Computed values

According to PBEsol, PdPt3Si4 (Amm2) has a lattice parameter a of 3.407 angstrom, a cell length b of 6.760 angstrom and a unit-cell edge length c of 9.902 angstrom. According to rev-vdW-DF2, FeS (P4/nmm) has a lattice parameter a of 3.571 angstrom, a unit-cell edge length c of 4.973 angstrom, a density of 4.603 g/cm³, a mean NN distance of 2.165 angstrom and a mean interlayer distance of 4.973 angstrom. In the lab, it shows a = 3.675, c = 5.03 Å (mackinawite, sulfur-deficient FeS1-x, x 0.04-0.07) and a density of 4.3 g/cm³ (mackinawite, natural mineral, minor Ni, calculated from X-ray cell). According to r2SCAN, a vanadium atom occupying a hafnium lattice site (next to 1 C and 2 N) in CHf4N (Cmmm) (6.25% V doping) has a lattice parameter a of 7.459 angstrom, a cell length b of 7.583 angstrom, a unit-cell edge length c of 3.271 angstrom, an average bond length at the dopant site (3 nearest neighbors) of 2.141 angstrom and a volume change per atom of -1.951 %. According to PBE, Hg2Pr (P6/mmm) (remark: not the ground state) has a lattice parameter a of 5.141 angstrom, a unit-cell edge length c of 3.376 angstrom, a density of 11.65 g/cm³, a mean NN distance of 3.104 angstrom and a shortest interatomic distance d_min of 2.968 angstrom. According to rVV10, a carbon atom occupying a phosphorus lattice site (next to 1 Al, 2 B and 1 P) in AlBP2 (C2/m) (1/24 substitution) has a lattice parameter a of 11.89 angstrom, a cell length b of 3.421 angstrom, a unit-cell edge length c of 6.238 angstrom, an average bond length at the dopant site (4 nearest neighbors) of 1.869 angstrom and a volume change per atom of -2.498 %. According to PBE+D3(BJ), a chlorine atom occupying a sulfur lattice site in 2H-S2Ta (25% Cl doping) has a lattice parameter a of 3.280 angstrom, a unit-cell edge length c of 11.97 angstrom, an average bond length at the dopant site (3 nearest neighbors) of 2.525 angstrom and a volume change per atom of 0.720 %. According to LDA, Ba2O9SrTi3 (P4mm) has a lattice parameter a of 3.912 angstrom and a unit-cell edge length c of 11.78 angstrom. At the PBEsol level, SnGeSeTe (P4mm) shows a lattice parameter a of 4.187 angstrom, a unit-cell edge length c of 6.151 angstrom, a density of 6.128 g/cm³, a mean NN distance of 2.771 angstrom and a shortest interatomic distance d_min of 2.567 angstrom. According to PBE, FLaTe (P4/nmm) has a lattice parameter a of 4.310 angstrom and a unit-cell edge length c of 7.709 angstrom. At the r2SCAN level, a boron atom occupying a carbon lattice site (site 4 of 5) in Al4C5HfZr (R3m) (1/15 substitution) shows a lattice parameter a of 3.336 angstrom, a unit-cell edge length c of 41.25 angstrom, an average bond length at the dopant site (5 nearest neighbors) of 2.074 angstrom and a volume change per atom of 1.379 %. At the PBE level, a molybdenum atom occupying a tungsten lattice site in α-Si2W (1/9 substitution) shows a lattice parameter a of 3.229 angstrom, a unit-cell edge length c of 7.867 angstrom, an average bond length at the dopant site (10 nearest neighbors) of 2.627 angstrom and a volume change per atom of -0.068 %. At the rev-vdW-DF2 level, an iodine atom occupying a selenium lattice site in rock-salt PbSe (12.5% I doping) shows a lattice parameter a of 6.246 angstrom, an average bond length at the dopant site (6 nearest neighbors) of 3.260 angstrom and a volume change per atom of 3.791 %. At the PBEsol level, half-Heusler TiNiSn (F-43m) shows a lattice parameter a of 5.869 angstrom, a density of 7.403 g/cm³, a mean NN distance of 2.541 angstrom and a shortest interatomic distance d_min of 2.541 angstrom. In experiments on it, a = 5.94 Å (half-Heusler) and the density is 7.14 g/cm³ (AgAsMg type, powder, X-ray density). At the PBEsol level, CdMg3 (P63/mmc) shows a lattice parameter a of 6.243 angstrom, a unit-cell edge length c of 5.006 angstrom, a density of 3.643 g/cm³, a mean NN distance of 3.073 angstrom and a shortest interatomic distance d_min of 3.073 angstrom. As measured, CdMg3 (P63/mmc) has a = 6.273, c = 5.08 Å (hexagonal). At the PBE level, Al3AsSb2 (P-4m2) shows a lattice parameter a of 4.293 angstrom and a unit-cell edge length c of 18.17 angstrom. According to PBEsol, Ga2ScZr (Pmmm) has a lattice parameter a of 3.044 angstrom, a cell length b of 3.925 angstrom, a unit-cell edge length c of 6.055 angstrom, a density of 6.326 g/cm³, a mean NN distance of 2.904 angstrom and a shortest interatomic distance d_min of 2.899 angstrom. At the PBEsol level, Bi substituting for Se in Sn2S3Se (R-3m) (1 in 4) shows a lattice parameter a of 7.460 angstrom, a unit-cell edge length c of 17.94 angstrom, an average bond length at the dopant site (3 nearest neighbors) of 3.091 angstrom and a volume change per atom of 0.152 %. At the PBE level, Ga5AlAs6 (P3m1) shows a lattice parameter a of 4.061 angstrom and a unit-cell edge length c of 20.08 angstrom. At the LDA level, a platinum atom occupying a palladium lattice site in NiPdSi (P-62m) (11.1% Pt doping) shows a lattice parameter a of 6.010 angstrom, a unit-cell edge length c of 3.454 angstrom, an average bond length at the dopant site (11 nearest neighbors) of 2.611 angstrom and a volume change per atom of 0.243 %. At the PBE level, Cl substituting for Br in K2PdBr4 (P4/mmm) (1 in 16) shows a lattice parameter a of 7.519 angstrom, a unit-cell edge length c of 4.418 angstrom, an average distance from the impurity site to its closest neighbour of 2.345 angstrom and a volume change per atom of -0.861 %. According to PBE, Cl2LiNaO8 (Amm2) (remark: doubtful) has a lattice parameter a of 6.982 angstrom, a unit-cell edge length c of 6.914 angstrom and a mean interatomic distance between sodium and its 8 nearest neighbouring atoms of 2.609 angstrom. At the PBEsol level, an aluminum atom occupying a cobalt lattice site (next to 4 Co, 4 Ni and 4 Pt) in Co3FeNi3Pt (P-4m2) (1/12 substitution) shows a lattice parameter a of 3.576 angstrom, a unit-cell edge length c of 7.010 angstrom, an average bond length at the dopant site (12 nearest neighbors) of 2.569 angstrom and a volume change per atom of 0.592 %. At the PBE level, Hf2O8SnTi (P2) shows a lattice parameter a of 5.584 angstrom, a cell length b of 5.589 angstrom and a unit-cell edge length c of 5.946 angstrom. According to PBE, CdSSeZn (P3m1) has a lattice parameter a of 4.089 angstrom and a unit-cell edge length c of 6.829 angstrom.